DFT results

At the PBE level, As1 Ba2 Bi1 Cd2 F2 (P2$_1$/m, monoclinic) (superlattice period 2 + 2) shows a Bi–neighbour distance averaged over the 4 closest atoms of 3.013 Å and an As–neighbour distance averaged over the 4 closest atoms of 2.833 Å.